Calculated properties

Cu2GdLuO2S2 (P4mm, #99) | r2SCAN | number of 3p electrons per sulfur atom in filled states 4.9 | sulfur 3p band centre (filled states only, valence band top at zero) -3.91 eV
MnMoNi2P4 (Pmm2, #25) | r2SCAN | number of 4d electrons per molybdenum atom in filled states 5.4 | occupied Mo 4d band center relative to the Fermi level -3.51 eV | number of 3d electrons per manganese atom in filled states 5.9 | occupied Mn 3d band center relative to the Fermi level -2.71 eV | number of 3d electrons per nickel atom in filled states 8.8 | occupied Ni 3d band center relative to the Fermi level -2.98 eV